LAK on r2SCAN geometries predicts that an O atom (bonded to 1 Ga and 3 Zn; 2.60 Å from the defect) at interstitial H (charge -1; as H on metal; nearest metals Zn at 1.7 Å, Zn at 1.8 Å, Zn at 1.9 Å, Ga at 3.1 Å and Ga at 3.5 Å) in amorphous Ga-Zn mixed oxide with a molar Ga-to-Zn ratio of 2:1 (remark: such values missed their lab check; a learned potential made the glass; usually not the lowest form at this charge; includes a lasting rearrangement of the glass) has a quadrupole coupling C_Q of ¹⁷O of -3.36 MHz.